Formula, Symmetry, Theory, Remark, Energy of mixing from RuB2 and RuC2 in the Pmmn structure [meV/atom]
RuBC, Amm2, HSE06, doubtful: the cell and its end members may not have kept one structure, 177.6
BC3Ru2, Fmm2, RPA@r2SCAN, doubtful: it includes the strain energy of another functional's geometry, 45.75